Crystal & Space group & Theory & Formation energy per atom [eV atom⁻¹] \\
\hline
triclinic C17H14ClNO5 & P-1, no. 2 & r²SCAN+rVV10 & -0.26 \\